DFT results

## HfF4(-111), reaction Hf* + 4 F* + 4 Si(CH3)3(OCH3)(g) → Hf vacancy + Hf(OCH3)4(g) + 4 SiF(CH3)3(g) at a top Hf atom (originally bonded to 6 F), 1.78 nm² cell
rev-vdW-DF2//r2SCAN+rVV10 results
remark: r2SCAN+rVV10 missed its lab check on which materials etch
overall reaction energy per atom removed: 2.11 eV

## dissociation of adsorbed N₂H₄ into adsorbed NH₂NH and H on (CH₃)₃CN-precovered Mo(321) (3.0 (CH₃)₃CN per nm²), surface cell area 1.67 nm²
rev-vdW-DF2 results
remark: not checked against measurements; the layer rearranges into a lower form than its reference; the layer has a lower arrangement that the search missed; the search may have missed a lower arrangement of the layer
reaction energy (each species adsorbed separately): -1.15 eV

## α-gallium nitride, N vacancy paired with Fe incorporated on the Ga sublattice, net spin moment: 5 μB for charge +3, 4 μB for charge +2, metastable defect configuration for charge +3
DD-r2SCAN + one-dimensional multiphonon theory with HSE06 coupling results
remark: the repulsion is overstated; depends on where the coupling is taken; such values missed their lab check badly, and real capture can be far faster
direct multiphonon capture cross-section at 300 K (hole capture at charge +2): 3.1e-20 cm²

## hexagonal lanthanum oxide (space group P3̄m1, No. 164), C incorporated on the La sublattice, charge +1, at a 4-fold site of O, 4-fold site of O and a 4-fold site of O, C1 symmetry, local vibrational mode: the highest of 6
DFT-r2SCAN results
remark: its lab check passed, but had no case like this; the structure may be metastable in r2SCAN
isotope shift of the harmonic wavenumber (¹³C in place of ¹²C at the defect's C): -39.4 cm-1

## amorphous In-Ga-O with In:Ga = 1:5, In atom (bonded to 6 O; 2.71 Å from the defect) at interstitial H (charge +1; as a hydroxyl; nearest metals Ga at 2.5 Å, Ga at 2.6 Å, In at 2.7 Å, Ga at 3.2 Å and Ga at 3.4 Å)
HSE06 on r2SCAN geometries results
remark: such values missed their lab check, which had only other elements; a learned potential made the glass; includes a lasting rearrangement of the glass
quadrupole coupling C_Q of ¹¹⁵In: 142 MHz

## Al₄Sb₃As (space group P4̄3m, No. 215), interstitial Ag atom, ordered phase of the alloy
DD-RSH-CAM results
remark: a lower state may be missing; spin-orbit coupling matters here, and is left out; a less sure level; may be too deep; less sure for a partly filled d or f shell; this method missed its lab check
transition level above valence band (+1/0): 1.40 eV
transition level below conduction band (+1/0): 0.07 eV

## amorphous In-Ga-Zn-O (In:Ga:Zn = 2:3:1), O atom (bonded to 1 In, 1 Ga and 1 Zn; 3.01 Å from the defect) at an O vacancy (charge 0; the missing O was bonded to 3 In; nearest metals In at 1.4 Å, In at 2.1 Å, In at 2.2 Å, Ga at 3.1 Å and Zn at 3.3 Å)
DFT-r2SCAN results
remark: such values missed their lab check; a learned potential made the glass
quadrupole coupling C_Q of ¹⁷O: 2.60 MHz
field-gradient asymmetry η: 0.12

## clean AlN(101̄0), Cl atom (bonded to Al of the surface) of reacted Si2Cl6 (split into Cl4Si2 (on Al and N) and 2 × Cl (on Al)), areal coverage of 1.08 per square nanometer
HSE06 ΔSCF on r2SCAN+rVV10 geometries results
remark: not checked against measurements; other products may be lower
core-level Cl 2p3/2 binding-energy shift (relative to Cl bonded to Si in gaseous Si2Cl6): -3.70 eV